First-principles data

Within DFT-PBEsol, BaTiNi2Sb2 in R3m (+2% [0001] uniaxial strain) is found to have an average Poisson strain of -0.532 %.
β-Ta in P42/mnm (-2% [001] uniaxial strain) was studied in DFT-PBEsol, where its average Poisson strain equals 0.721 %.
Tl3Br2I in P-6m2 (+1% [0001] uniaxial strain) was studied in DFT-PBEsol, where its average Poisson strain equals -0.512 %.
1T-SnSe2 in P-3m1 (-1.5% [1-100] uniaxial strain) was studied in PBE+D3(BJ), where its average Poisson strain equals 0.478 %.
Within DFT-PBE, wurtzite GaN in P63mc (-1% [11-20] uniaxial strain) is found to have an average Poisson strain of 0.231 %.
ScIn3O6 in R3 (-2% [11-20] uniaxial strain) was studied in DFT (LDA), where its average Poisson strain equals 0.763 %.
Within DFT-PBE, Fe in I4/mmm (+2.4% [001] uniaxial strain) is found to have an average Poisson strain of -0.383 %.
Within DFT-PBE, In2Ga2AlAs5 in R3m (+2% [1-100] uniaxial strain) is found to have an average Poisson strain of -0.467 %.